Computed values

crystal  space group  case  functional  remark  result
ZnCd7S2Se2Te4  Pm, No. 6  -  HSE03  -  theoretical E_gap 0.86 eV
In3P2As (11-20)  P3m1, No. 156  film 6.3 angstroms in thickness  GGA-PBEsol  -  surface energy σ 0.67 J m-2
Ga2AlAs2Sb (100)  I-4m2, No. 119  film 4.2 angstroms in thickness  vdW-DF-cx  -  theoretical min. direct gap 1.146 eV
CdHgSeTe  P3m1, No. 156  -  SevenNet-0 (machine-learned potential)  -  Hill-averaged shear modulus GH 8.25 GPa; Young's modulus (Voigt–Reuss–Hill average) 23.03 GPa; elastic modulus C11 47.07 GPa; elastic modulus C12 33.50 GPa; elastic modulus C13 29.11 GPa; elastic modulus C33 55.13 GPa
IrCoSi2  P2_1, No. 4  neutral iridium vacancy defect, vs. pure elements, 32 atoms/cell  PET-OMat-S (machine-learned potential)  -  energy of formation 1.16 eV
TiCuAl3  P3m1  -  MACE-MPA-0 (machine-learned potential)  -  volume per atom 16.4 Å³/atom
CdIn2Se4  P-42m, No. 111  gold atom occupying a cadmium lattice site, 1 out of 4  PW91  doubtful: it includes the strain energy of another functional's geometry  substitutional energy 2.35 eV
Hf2Co3GeSi3  Amm2, No. 38  -  MACE-MPA-0 (machine-learned potential)  -  Hill-averaged shear modulus GH 55.72 GPa; Young's modulus (Voigt–Reuss–Hill average) 150.1 GPa; maximum phonon frequency at Γ (simulation cell) 356.3 cm⁻¹; Poisson's ratio νH in the Hill approximation 0.347; longitudinal wave speed cL in a polycrystal 5.124 km s⁻¹; S-wave velocity of the polycrystalline material 2.483 km s⁻¹
InAlPAs  Pmm2, No. 25  -  PET-MAD-S 1.6+D3(BJ) (machine-learned potential)  -  bulk modulus 69 GPa
SnSi4C5  R3m  neutral H interstitial, 40-atom cell, from the pure elements  GGA-PBEsol  -  energy of formation 1.74 eV
Ti2GeSi3 (100)  C2, No. 5  film 8.4 angstroms in thickness  GGA-PBEsol  -  surface energy σ 1.94 J m-2
ZnTe  -  -  PET-MAD-S 1.6 (machine-learned potential)  -  maximum phonon frequency at Γ (simulation cell) 179.4 cm⁻¹